First-principles data

GGA-PBEsol gives Nb substituting for Zr (7-fold site) in Zr5Sn4 (space group P63/mcm) (1 in 20) a density of states within about 0.4 eV of the Fermi level of 0.562 states/eV per atom.
HISS predicts that K3BP2 (110) (space group No. 15) (film 12.3 angstroms in thickness) has a theoretical band gap of 2.12 eV.
r²SCAN predicts that the (010) surface of BaIrO5 (space group P-1) (11.6 Å film) has a surface energy of 0.43 J/m2.
MS-PBEl gives a neutral Al interstitial in Ga6AlAsSb6 (space group Imm2) (28-atom cell, from the pure elements) (remark: doubtful: it includes the strain energy of another functional's geometry) a defect formation energy of 2.23 eV.
r²SCAN predicts that Zn2Ag3 (space group C2/m) has a volume of 15.9 Å³/atom.
PET-OMat-S (machine-learned potential) gives an As-on-Si substitution (AsSi) (site 2 of 2) in BaSi2 (space group No. 166) (1 of 16 replaced) a substitution energy of -0.20 eV.
rev-vdW-DF2 predicts that an isolated sheet of NaOsOCl4 (space group No. 12) (1 ML) (remark: doubtful) has a net moment of 0.06 μB/atom.
r2SCAN+SOC gives a Ga-on-Al substitution (GaAl) (site 1 of 3) in MgLa2Zn3Al4 (space group No. 21) (1 of 12 replaced) a density of states within about 0.4 eV of the Fermi level of 0.312 states/eV per atom.
r2SCAN+D3(BJ)-ATM gives a vanadium-on-Se substitution in CaSeO4 (space group No. 64) (1 of 4 replaced) a net spin moment of the cell of 1 μB and a largest spin moment on one atom of 0.596 μB.
r²SCAN predicts that the (110) surface of Ti4Co5Ag (space group P4/mmm) (4.2 Å film) has a surface energy of 1.92 J/m2.
r2SCAN+D3(BJ)-ATM predicts that Ba substituting for Sr in SrTaNO2 (space group I4cm) (1 in 8) has a substitution energy of 0.38 eV.
optB88-vdW+SOC predicts that a neutral Xe interstitial defect (Xe_i) in Li10N3Br (space group No. 187) (supercell size: 28 atoms) has a theoretical widest gap near the Fermi level of 1.479 eV and a theoretical gap between filled and empty levels of 1.479 eV.
HSE12s gives a Ti-on-Sn substitution (TiSn) in La4SnSe3 (space group No. 139) (1 of 4 replaced) a net spin moment of the cell of 4.688 μB and a largest spin moment on one atom of 2.495 μB.
r²SCAN predicts that a Ta-on-W substitution (TaW) (site 5 of 5) in W5MoN6 (space group No. 156) (1 of 20 replaced) has a density of states within about 0.4 eV of the Fermi level of 0.642 states/eV per atom.
GGA-PBEsol predicts that FeRhS4 (010) (space group No. 14) (film 5.5 angstroms in thickness) has a work function of 4.80 eV.
HISS predicts that LaRhAsF (100) (space group No. 129) (film 12.0 angstroms in thickness) (remark: doubtful: the average over energy may be far from the value at the Fermi level itself, and can even change the other way) has a density of states within about 0.2 eV of the Fermi level of 0.203 states/eV per atom.
HSE gives a neutral Cu-on-Cr antisite (CuCr) in breathing pyrochlore CuGaCr4S8 (supercell size: 28 atoms) (remark: not the ground state; doubtful: the moment doesn't fit the electron count, so bands are partly filled on this k-mesh) a theoretical gap between filled and empty levels of 0.000 eV, a net spin moment of the cell of 19.5 μB and a largest spin moment on one atom of 3.051 μB.
r²SCAN gives a neutral Ni vacancy defect (VNi) (next to 4 Ga, 6 Ni and 2 Pt) in PtNi5Ga2 (space group No. 139) (supercell size: 32 atoms) a density of states within about 0.4 eV of the Fermi level of 0.699 states/eV per atom, a spin polarisation near the Fermi level of -49.75 %, a net spin moment of the cell of 7.362 μB and a largest spin moment on one atom of 0.548 μB.
r²SCAN gives L21 MnCo2Al (110) (film 6.0 angstroms in thickness) (remark: doubtful) a work function of 4.70 eV.
GGA-PBEsol predicts that AgCdGaTe3 (space group No. 8) has a bulk modulus of 45 GPa.
r²SCAN predicts that a neutral Y vacancy defect (VY) in Y6ZrO12 (space group No. 148) (supercell size: 38 atoms) has a density of states within about 0.4 eV of the Fermi level of 0.672 states/eV per atom.
r²SCAN predicts that Ag4SbSe4 (110) (space group No. 12) (film 11.0 angstroms in thickness) (remark: doubtful: it includes the strain energy of another functional's geometry) has a surface energy of 0.13 J/m2.
r²SCAN gives SrCa3Pd4 (space group P4/mmm) a density of states within about 0.4 eV of the Fermi level of 0.349 states/eV per atom.
LAK predicts that Ga4PSb3 (space group No. 8) has a density of states within about 0.4 eV of the Fermi level of 0.036 states/eV per atom.
HISS gives PtAg8 (001) (space group No. 139) (film 8.0 angstroms in thickness) (remark: doubtful) a density of states within about 0.2 eV of the Fermi level of 0.247 states/eV per atom.
rigid-ion Morse (force field) gives Ca4SiGeO8 (space group No. 65) a bulk modulus of 169 GPa.
HSE predicts that a neutral Cu vacancy defect (VCu) (site 1 of 4) in AgCu3In (space group No. 2) (supercell size: 30 atoms) has a density of states within about 0.4 eV of the Fermi level of 0.242 states/eV per atom.
HSE gives FeCo3Ni2 (110) (space group No. 12) (film 9.6 angstroms in thickness) (remark: doubtful: the run may have ended in a false, metastable or unconverged electronic or spin state) a net moment of 1.77 μB/atom.
r²SCAN gives Pt3Au2Cu2 (space group No. 2) a density of states within about 0.4 eV of the Fermi level of 0.610 states/eV per atom.
r2SCAN0 predicts that a F-on-O substitution (FO) (site 1 of 3) in keatite (SiO2) (1 of 24 replaced) has a theoretical gap between filled and empty levels of 4.326 eV and a net spin moment of the cell of 1 μB.
TPSSh predicts that a neutral Sn-on-Zn antisite (SnZn) (6-fold site) in Zn4SnGeO8 (space group No. 12) (supercell size: 28 atoms) has a theoretical gap between filled and empty levels of 0.969 eV.
GGA-PBEsol gives a (11-20)-oriented film of CaPtAl2 (~9 Å thick, indexed on the ordered crystal's axes, outermost Al replaced by Mg) a theoretical band gap of 0.00 eV.